compound, symmetry, system, method, remark, result
IrAl, Pm-3m, "freestanding 2.33-nm-thick (110)-oriented thin film, 11 atomic layers, 300 K, current along [001]", DFT-r2SCAN, not checked against measurements, ballistic conductance per unit width 13.4 G₀/nm; ballistic electrical conductance divided by cross-section area 0.446 ×10¹⁵ S/m²; ballistic conductance per area normalized to the bulk value 1.38; conductivity relative to bulk at the same constant relaxation time 1.16
Ti(CH3CH(CH3)O)(CH3C(CH3)O) adsorbed on Si/Ti-terminated Ti5Si3(0001), -, -, rev-vdW-DF2, the program warned about an electronic state, adsorbate net charge from Bader charge analysis -0.48 e; ΔΦ upon adsorption (1 adsorbate per 1.44 nm²) -1.05 eV; highest-frequency harmonic mode of the adsorbate 3036 cm⁻¹
Ru, P63/mmc, "free-standing 0.64 nm thick (0001) film, 3 atomic layers, 300 K, current along [1-100]", PBEsol + non-self-consistent spin-orbit coupling on rescaled r2SCAN geometries, not checked against measurements, ballistic-limit G/W (chemical potential shift Δμ = -0.2 eV) 11.7 G₀/nm; ballistic-limit G/W (chemical potential shift Δμ = -0.1 eV) 12.4 G₀/nm; ballistic-limit G/W (chemical potential shift Δμ = +0.1 eV) 13.5 G₀/nm; ballistic-limit G/W (chemical potential shift Δμ = +0.2 eV) 13.8 G₀/nm
reaction of HCl with SiF2(SiH3)2 in water to give SiF2Cl(SiH3) and SiH4, -, "undissociated molecules at 1 mol/L in pure water, no explicit solvent", PBE0-D3(BJ)/SMD//B3LYP-D4, checked against only a few measurements, free-energy change ΔG from reactants to products at 25 °C -100.0 kJ/mol
gaseous MoEtCl, -, name: chloro(ethyl)molybdenum, ωB97M-V//ωB97X-D3(BJ), -, ground-state multiplicity 5
diffusion of the Al interstitial or interstitialcy along the Σ5 (001) twist grain boundary in diamond-cubic Si, -, charge +1, DD-PBE0, not checked against measurements; no finite-size charge correction, diffusion barrier along [310] 1.47 eV; diffusion barrier along [-130] 1.56 eV
alpha-alumina, R-3c, "gallium at the aluminum position, charge +1, spin 1/2, about C1 symmetry, nucleus: O with 3 Al at 1.87 to 1.95 Å and 1 Ga at 2.04 Å, 2.67 Å from the atom with the most spin", r2SCAN on HSE06 geometries, -, ¹⁷O CQ 2.33 MHz; site spin magnetisation (Voronoi-cell integration) 0.026 electrons
bare (0001) face of cobalt, -, "reaction aniline → C6H6N* + H* (by C-H scission), 0.84 nm² cell, gas at 10 Pa", transition-state theory on optB88-vdW//r2SCAN+rVV10, r2SCAN+rVV10 missed its lab check on sticking probabilities; assumes that the H is carried off; with estimated vibrations, "log10(r_net / s⁻¹) per site at 150 °C, competing reactions neglected 3.1; log10(r_net / s⁻¹) per site at 250 °C, competing reactions neglected 4.3; log10(r_net / s⁻¹) per site at 350 °C, competing reactions neglected 4.3; log10(r_net / s⁻¹) per site at 450 °C, competing reactions neglected 4.0"
an isolated pair of neutral Na and Pd atoms, -, "lowest electronic state found, head-on collision, by centre-of-mass energy", scalar-relativistic Hartree-Fock, not checked against measurements, turning-point distance for a collision energy of 1000 eV 0.4984 angstrom; turning-point distance for a collision energy of 3000 eV 0.3295 angstrom
argutite (germanium dioxide), -, "missing oxygen atom, charge 0, atom: O with 3 Ge at 1.81 to 1.89 Å, 3.9 Å from the defect", PBEsol ΔSCF on r2SCAN geometries, such values missed their lab check, O 1s core-electron binding energy shift (ΔCEBE) relative to the pristine lattice 0.41 eV
Mo(C6H6)(CO)3* → Mo(CO)3* + C6H6* on Mo(110) precovered with 11.4 O atoms/nm², -, 1.75 nm² cell, RPBE//rev-vdW-DF2, "the layer has a lower arrangement that the search missed; the surface itself rearranges; the layer rearranges into a higher form than its reference, and a lower one may exist; only an estimate, as no saddle converged", transition-state energy referenced to the vapor-phase reactant 3.71 eV
inverse spinel zinc orthostannate, P4_122, "indium at the zinc position, on the 4a site with 6 O neighbours at a mean 2.13 Å", DD-RSH-CAM, a further charge may be stable; this method missed its lab check, maximum stable charge state 1 e; lowest stable charge state 0.00 e
initially unpassivated platinum (111) surface with hydrogen adsorbed to an areal density of 15.0 atoms/nm², -, 0.80 nm² cell, r2SCAN+rVV10, "a rebuilt layer, which a real surface needn't reach; from a provisional projection; r2SCAN+rVV10's magnetism here may be an artefact", "avg. ICOHP (Pt–Pt back bonds, intact), before modification, surface Pt binding 1 added H -1.11 eV; post-modification mean ICOHP of surviving Pt-Pt back bonds at surface Pt bonded to 1 added H -1.01 eV"
bare (110) face of tungsten, -, "MoCl5 adsorbed on a full inhibitor layer of trichloro(propyl)silane (bound by Si(nPr)Cl3 → SiC3H7* + 3 Cl*; 1.3 per nm²), 1.48 nm² cell, gas at 10 Pa", transition-state theory on optB88-vdW//r2SCAN+rVV10, "not checked against measurements; the inhibitors move aside, over an unknown barrier; with estimated vibrations", "log10(equilibrium coverage) of the molecularly adsorbed species at 400 °C, as a fraction of sites and with reactions neglected 0.0"
Si-site B at the symmetric tilt grain boundary with (112) boundary plane and [1-10] tilt axis in C11b WSi2, -, one solute atom per 0.82 nm², RPBE, not checked against measurements, "solute-induced change in the work of separation per solute atom in the Rice-Wang model, lowest-energy site on either fracture surface (negative = embrittling) 1.16 eV"
reactant complex (RC) of WCl5(g) + cyclo[OSiH2OSiH2OSiH2](g) → W(OSiH2OSiH2OSiH2Cl)Cl4(g), -, doublet; second reactant: a molecular model of a siloxane ring of three Si; surface modeled: silica, r2SCAN-D4//ωB97X-D3(BJ), not checked against measurements; strong spin-orbit coupling is left out, relative enthalpy at 298 K (vs. separated reactants) -42.2 kJ/mol
2H-WS2 (space group P63/mmc) with Ta replacing 4.17% of the W atoms (7.7×10²⁰ cm⁻³), -, "bulk layered crystal, periodic array of neutral dopants, at the undoped r2SCAN+rVV10 lattice, no spin-orbit coupling", r2SCAN on r2SCAN+rVV10 geometries, the same calculation in HSE06 missed its lab check, "optical mass m_opt of the pristine host in the rigid-band approximation (RBA) at equivalent hole doping 0.791 m0; unscreened plasma frequency ħω_p (rigid-band model of the undoped host, same hole density) 1.16 eV"
methyl-functionalized amorphous SiO2 (model of SiOCH) with 2.8 Si-CH3/nm² and 1.4 OH/nm², -, "reaction O-H* + Mo(NtBu)2(NMe2)2 → O-Mo(NtBu)2(NMe2)* + HNMe2 (Mo(NtBu)2(NMe2)2 = bis(tert-butylimido)bis(dimethylamido)molybdenum), 1.45 nm² cell, gas at 10 Pa", transition-state theory on optB88-vdW//r2SCAN+rVV10, r2SCAN+rVV10 missed its lab check on sticking probabilities; one patch of a glass that a learned potential made; the slab may have a lower form, "log10(r_net / s⁻¹) per site at 150 °C, competing reactions neglected 4.2; log10(r_net / s⁻¹) per site at 250 °C, competing reactions neglected 4.1; log10(r_net / s⁻¹) per site at 350 °C, competing reactions neglected 4.0; log10(r_net / s⁻¹) per site at 450 °C, competing reactions neglected 3.6"
titanium nitride, Fm-3m, "randomly distributed N vacancies, 5.8 per 100 lattice sites, or 12% of the N sites", DFT-PBEsol, -, d_min(N–N) 2.94 angstrom; d_min(N–Ti) 2.00 angstrom; d_min(Ti–Ti) 2.82 angstrom
w-Al0.67Sc0.33N with 2.08% of the anion sites occupied by C and 2.08% by O, -, "stress-free, one quasi-random Al32Sc16CN46O cell", r2SCAN+rVV10, -, "mean Z* of Al normal to the c axis 2.63 e; average Born effective charge of Al, ∥ c 2.74 e; mean Z* of Sc normal to the c axis 3.00 e; average Born effective charge of Sc, ∥ c 3.32 e; mean Z* of N normal to the c axis -2.77 e; average Born effective charge of N, ∥ c -2.93 e"
am-InGaZnO4, -, "O atom (bonded to 2 In and 1 Ga; 3.17 Å from the defect) at interstitial H (charge +1; as a hydroxyl; nearest metals Zn at 2.5 Å, Ga at 2.5 Å, In at 2.6 Å, In at 3.4 Å and In at 3.4 Å)", DFT-r2SCAN, such values missed their lab check; a learned potential made the glass, oxygen-17 quadrupolar coupling C_Q 5.76 MHz; quadrupole asymmetry parameter η 0.42
adsorbate-free Ir (111) facet, -, "Ru atom (bonded to 4 O, and to Ir of the surface) of intact adsorbed RuO4, coverage 0.98 per nm²", r2SCAN ΔSCF on r2SCAN+rVV10 geometries, "its lab check passed, but had no case like this; its calibration, in a metal, may not carry over; at best metastable, as a reacted form is lower; less sure for a transition metal in a compound", "Ru 3d5/2 binding energy (referenced to the Fermi level, calibrated to one measured line) 282.32 eV"
beta-silicon nitride, P6_3/m, "titanium at the silicon position, charge -2, spin 1, about Cs symmetry, nucleus: N with 3 Si at 1.72 to 1.76 Å, 3.25 Å from the atom with the most spin", PBEsol on HSE06 geometries, -, isotropic part of the nitrogen-14 hyperfine tensor 5.07 MHz; ¹⁴N anisotropic hyperfine constant b (A∥ = a + 2b) 0.38 MHz; CQ(¹⁴N) -2.12 MHz; site spin magnetisation (Voronoi-cell integration) 0.026 electrons
"cation-anion co-doped m-HfO2 (P21/c), Nb on 12.5% of cation sites, N on 6.25% of anion sites", -, "stress-free, one quasi-random Hf28Nb4O60N4 cell", r2SCAN+rVV10, -, density ρ 9.739 g/cm³; effective polar optical phonon frequency 345 cm⁻¹